According to r2SCAN, with HSE06's ε∞, pyrochlore Gd2Hf2O7 has a static permittivity of 34.7. According to r2SCAN+rVV10, the (011) surface of K3SbO4 [P2/c] has a surface energy of 0.47 J/m². According to r²SCAN, CsAg2PaTe2S2 [C2/m] has a net moment of 0.00 μB per atom. According to r2SCAN+rVV10, PbSi2O6 [P-31m] has an energy of formation of -2.35 eV per atom. According to HSEsol, a neutral vacant O site (Va_O) in BaLaAlHfO6 [F-43m] (at the O-rich extreme) has a defect formation energy of 6.48 eV. According to r2SCAN+rVV10, thallium niobium sulfide (TlNb2S4) [R-3m] has an energy of formation of -1.11 eV per atom. At the r²SCAN level, Ba32Y15AgO48F16 [Cm] shows a volume of 18.6 Å³ per atom. At the r²SCAN level, scandium hafnium nitride (ScHfN2) [P-3m1] shows an energy of formation of -1.76 eV per atom. According to r²SCAN, Mg3TeO6 [Pna21] has an energy of formation of -2.31 eV per atom. At the HSE06 level, K2Mg2AsP [P4mm] shows a net moment of 0.00 μB per atom. At the r2SCAN+rVV10 level, the Pt-Ag-Au compound PtAgAu4 [Cmcm] shows a net moment of 0.00 μB per atom. According to G0W0 with spin-orbit coupling, LiScGeO4 [P4122] has a calculated band gap of 5.96 eV.